Simulation summary

Crystal  Symmetry  System  Theory  Remark  Result
rhombohedral Cd2 Se1 Te1  #166  -  PBEsol  -  average DOS within approximately ±0.2 eV of the Fermi level 0.305 states/eV per atom; average Fermi velocity 4.894 10⁵ m/s; Hill shear modulus 25.22 GPa; aggregate Young's modulus Y (VRH) 66.73 GPa; second-order elastic constant C11 92.99 GPa; second-order elastic constant C12 46.14 GPa
trigonal C3 Ge2 Si3 Sn2  #156  -  LDA  -  average DOS within approximately ±0.2 eV of the Fermi level 0.105 states/eV per atom
orthorhombic Al6 Ta1 Ti1  #65  +3% equibiaxial strain in (001)  r2SCAN  -  average DOS within approximately ±0.2 eV of the Fermi level 0.274 states/eV per atom
hexagonal S4 V1 W1  #187  uniaxially strained by -1% along [1-100]  PBE+D3(BJ)  -  average DOS within approximately ±0.2 eV of the Fermi level 0.312 states/eV per atom; spin polarization near EF -33.98 %; highest spin magnetic moment among all atomic sites 0.676 μ_B; total energy per atom referenced to zero strain 1.186 meV/atom; uniaxial tensile stress (negative in compression) -2.118 GPa
orthorhombic Fe3 Mn1  #65  -  r2SCAN  doubtful  average DOS within approximately ±0.2 eV of the Fermi level 1.654 states/eV per atom; average Fermi velocity 2.894 10⁵ m/s
CuVS2  P-3m1  -  AM05  not the ground state  average DOS within approximately ±0.2 eV of the Fermi level 0.686 states/eV per atom; average Fermi velocity 2.175 10⁵ m/s; highest spin magnetic moment among all atomic sites 0.000 μ_B
cubic perovskite LaTiO₃  -  (001) biaxial strain, ε∥ = +2.4%, ε⊥ = 0  WC  -  average DOS within approximately ±0.2 eV of the Fermi level 0.424 states/eV per atom; total energy per atom referenced to zero strain 19.61 meV/atom; mean in-plane stress σ∥ (positive = tensile) 10.04 GPa
cubic Ca1 Fe1 Nb1 O6 Sr1  #216  -  PBE  doubtful  average DOS within approximately ±0.2 eV of the Fermi level 0.499 states/eV per atom; spin polarization near EF -32.25 %
A15 V₃Sn  -  -  PBEsol  -  average DOS within approximately ±0.2 eV of the Fermi level 1.478 states/eV per atom
tetragonal Ge2 La1 Ru2  #139  (110) biaxial strain, ε∥ = +2%, ε⊥ = 0  SCAN  -  average DOS within approximately ±0.2 eV of the Fermi level 0.434 states/eV per atom
tetragonal As1 Fe1 Na1  #129  +2.4% equibiaxial strain in (001)  PBE  -  average DOS within approximately ±0.2 eV of the Fermi level 0.487 states/eV per atom
tetragonal Al1 Cd1 Zn1  #99  uniaxially strained by -2% along [110]  LDA  -  average DOS within approximately ±0.2 eV of the Fermi level 0.254 states/eV per atom; average Fermi velocity 10.83 10⁵ m/s; total energy per atom referenced to zero strain 2.276 meV/atom; uniaxial tensile stress (negative in compression) -2.368 GPa